According to r2SCAN+rVV10, wurtzite GaN co-doped with Mg (12.5% of cation sites) and W (4.17% of cation sites) (σ = 0, Ga40Mg6W2N48 SQS (one configuration), lowest path found for P reversal of 48 f.u., no constraint on the path) has a volume per cation site (TS) of 23.72 Å³, a (c/a)_TS of 1.629 and a computed band gap (at the transition state) of 1.62 eV. At the r2SCAN+rVV10 level, Hf0.5Zr0.5O2 (polar orthorhombic, No. 29) doped with Sc and P on 3.12% and 3.12% of the cation sites respectively (σ = 0, Hf15Zr15ScPO64 SQS (one configuration), lowest path found for P reversal of 32 f.u., no constraint on the path) shows a volume per cation site (TS) of 33.72 Å³ and a computed band gap (at the transition state) of 4.48 eV. At the r2SCAN+rVV10 level, germanium-doped, cation-deficient ZnO, hexagonal BN-like polymorph with planarity enforced, 2.08% dopant and 2.08% compensating vacancies on cation sites (zero pressure, one Zn46GeO48 SQS) shows a cell volume per cation of 22.38 Å³ and a c-to-a ratio of 1.300. At the r2SCAN+rVV10 level, wurtzite GaN co-doped with Be (25% of cation sites) and Ge (25% of cation sites) (zero pressure, one Ga24Be12Ge12N48 SQS) shows a cell volume per cation of 20.59 Å³, a c-to-a ratio of 1.629 and a mean u parameter of 0.3762. According to r2SCAN+rVV10, ZrO2 (polar orthorhombic, No. 29) doped with Sc and Mo on 6.25% and 3.12% of the cation sites respectively (no applied stress, one quasirandom Zr29Sc2MoO64 supercell, single-domain homogeneous reversal by way of the T phase (P4_2/nmc)) has a volume per cation site (TS) of 33.92 Å³ and a computed band gap (at the transition state) of 2.55 eV. According to r2SCAN+rVV10, nonpolar orthorhombic Pbcn ZrO2 co-doped with 3.12% Sc on the cation sublattice and 1.56% Cl on the anion sublattice (zero pressure, one Zr31ScO63Cl SQS) has a cell volume per cation of 37.02 Å³. According to r2SCAN+rVV10, non-polar orthorhombic (Pbcn) HfO2 with Ba on 3.12% of the cation sites and Ta on 6.25% of the cation sites (stress-free, one quasi-random Hf29Ta2BaO64 cell) has a cell volume per cation of 36.53 Å³. According to r2SCAN+rVV10, zinc-blende AlN doped with 18.8% Mg on the cation sublattice and compensated by 6.25% vacancies on the N sublattice (zero pressure, one Al39Mg9N45 SQS) has a cell volume per cation of 22.05 Å³.